DFT results

orthorhombic strontium hafnate (space group No. 62), (010)-oriented surface / DFT-r2SCAN / E_surf 1.32 J/m²
IrO2 (space group P42/mnm), (310) surface / DFT-r2SCAN / E_surf 2.27 J/m²
CaTa₂Al₄ (space group No. 139), (100)-oriented surface / DFT-r2SCAN / E_surf 1.80 J/m²
CaMgZnP₂ (space group No. 156), (0001)-oriented surface / r2SCAN+rVV10 / E_surf 0.84 J/m²